Calculated properties

We ran r²SCAN on Hg (space group Im-3m) (r2SCAN structure) (remark: the lattice has imaginary phonons at 295 K in one or more functionals) and found that its vF (Fermi-surface average) is 12.3 ×10⁵ m/s.
We ran r²SCAN on Zn_Ga–H_i in GaN (in the q = 0 charge state) (remark: such values missed their lab check) and found that its initial-state shift in N 1s core-electron binding energy (ΔCEBE) from its perfect-crystal value, for a single atom 1.9 Å from the defect center is 0.48 eV, its mean initial-state N 1s binding energy shift of 3 atoms at 2.2 Å from the defect centre, relative to the pristine crystal is -0.27 eV and its initial-state shift in N 1s core-electron binding energy (ΔCEBE) from its perfect-crystal value, for a single atom 3.5 Å from the defect center is 0.12 eV.
When randomly placed Si atoms on W sites in W2N (space group I41/amd) (6.2 per 100 lattice sites, or 9% of the W sites) is calculated with GGA-PBEsol (remark: many defects may have changed form on relaxing), the crystal density is 16.5 g/cm^3 and the ΔV/V0 vs. the defect-free crystal with equal site count (uncertainty ≥ 0.5 percentage points) is -0.4 %.
We ran HSE on C on O's site next to interstitial H in monoclinic HfO2 (space group P21/c) (on the O site with 3 Hf neighbours at a mean 2.08 Å, net spin 0 μB at charge +1 and 1 μB at charge 0) (remark: it has rearranged away from the named sites; one charge is never the lowest (negative U)) and found that its ε(0/1+) − Ev is 3.16 eV and its donor ionization energy (0/1+) is 2.56 eV.
When one Li atom on free-standing monolayer 1H-WS2 with two neighbouring S vacancies in the upper face (at the transition state for passing through) is calculated with r2SCAN+rVV10, the Δz from the sheet mid-plane (positive upward) is -0.40 Å, the Bader charge of Li is 0.80 e, the Hirshfeld magnetic moment of Li is 0.03 Bohr magnetons, the net magnetic moment (spin) is 1 Bohr magnetons, the shortest Li-S distance is 2.10 Å and the shortest Li-W distance is 2.28 Å.
We ran r2SCAN+rVV10 on a free-standing (001) film of 6 cation layers cut from tetragonal (P42/nmc) ZrO2 (indexed on a 3.6 × 3.6 × 5.2 Å cell, at +3% biaxial strain, bare, held to its symmetry) (remark: the same calculation in HSE06 missed its lab check; keeps its phase only while its symmetry is held; the k-mesh can miss a band edge) and found that its depth of the bulk valence band maximum below the average of the two surface vacuum levels is 7.68 eV.
We ran r2SCAN+rVV10 on the reaction BCl3 → BCl2* + Cl* on bare Ge(100), with buckled dimers (p(2×2)) (1.28 nm² cell) (remark: not checked against measurements) and found that its reaction energy from the separated reactants to the adsorbed products is -1.31 eV.
When CH(ads) → C(ads) + H(ads) on NiSi(111) with Ni/Si termination is calculated with harmonic transition-state theory on optB88-vdW//rev-vdW-DF2 (remark: the same calculation in rev-vdW-DF2 missed its lab check on barriers), the log10 of the rate constant of the forward reaction in s⁻¹ at 200 °C is -4.2, the log10 of the rate constant of the forward reaction in s⁻¹ at 300 °C is -1.1 and the log10 of the rate constant of the forward reaction in s⁻¹ at 400 °C is 1.0.
We ran r2SCAN ΔSCF on r2SCAN+rVV10 geometries on a surface Ru atom (bonded to 6 Al and 4 Ru, and to 2 C of the adsorbate; 0.2 Å above the adsorbate-free surface's top heavy atom) beside intact adsorbed W(CO)6 on bare RuAl(110) (coverage 1.00 per nm²) (remark: its lab check passed, but had no case like this; at best metastable, as a reacted form is lower) and found that its Ru 3d5/2 CLS relative to the substrate component is 0.58 eV, its Ru 3d5/2 CLS in the initial-state approximation, relative to the substrate peak is 0.51 eV and its final-state relaxation term in BE(Ru 3d5/2) − BE(substrate Ru 3d5/2) is 0.07 eV.
We ran r²SCAN on an O atom (bonded to 4 In; 3.22 Å from the defect) at interstitial H (charge -1; as H on metal; nearest metals Zn at 1.7 Å, Zn at 1.7 Å, Zn at 1.8 Å, In at 2.9 Å and Zn at 3.3 Å) in amorphous In-Ga-Zn oxide (In:Ga:Zn = 5:1:6) (remark: not checked against measurements; a learned potential made the glass; usually not the lowest form at this charge; includes a lasting rearrangement of the glass; without the cell's charged background, about 0.2 eV higher per unit of positive charge; with the core hole its sign may differ) and found that its O 1s binding energy shift without final-state effects, relative to the O average in the defect-free film is -0.05 eV and its initial-state O 1s core-level shift (CLS) from the same atom's binding energy in the pristine structure is -0.04 eV.
When C on O's site next to interstitial H in HfZrO4 (space group Pc) (polar orthorhombic phase, Hf and Zr in alternate (001) planes, charge +1, at a 3-fold site of O, C1 symmetry, local vibrational mode: the highest of 4, mainly a stretch of C-H) is calculated with RPBE at r2SCAN's lattice (remark: the structure may be metastable in r2SCAN), the harmonic frequency is 3003 1/cm.
When an O atom (neighbours Ga at 1.85 Å (which has 4 O), Ga at 1.88 Å (5 O), Ga at 2.12 Å (6 O); 2.18 Å from the defect) at an O vacancy (charge +1; the missing O was bonded to 4 Ga; nearest metals Ga at 1.7 Å, Ga at 2.1 Å, Ga at 2.2 Å, Ga at 2.3 Å and Ga at 3.3 Å) in amorphous Ga2O3 is calculated with LAK on r2SCAN geometries (remark: a learned potential made the glass; this form is never the stable one in HSE06), the s-projected atomic spin population (PAW sphere) is 0.008 electrons and the p contribution to the atom's net spin in its projector augmented-wave (PAW) sphere is 0.064 electrons.